Pt growth on Pt(111) by thermal ALD, half-cycle A: Pt(CH3)2(CO)2, half-cycle B: CH3CH(CH3)OH, doses: 10 Pa for 2 s then 100 Pa for 10 s, with 5 s purges
functional: a mean-field microkinetic model on r2SCAN+rVV10//rev-vdW-DF2 (worse than guessing on published processes)
remark: this model missed its lab check; the model has no sink for the precursor's carbon, so any that stays limits growth; no growth of Pt, with solid C favoured; that may be false, as this functional puts deposition too far uphill
net areal density of Pt atoms added per cycle at 100 °C: 0.15 atoms/nm²